DFT results

Within r2SCAN, orthorhombic O6 Si2 Sn1 (C222) (5 GPa) is found to have a mean electron mass of 0.62 m_e.